First-principles data

## CdMg5Te6 (space group C2), -1% uniaxial strain parallel to [010]
PET-MAD-S 1.6 (machine-learned potential) results
average volume per atom: 27.1 Å³/atom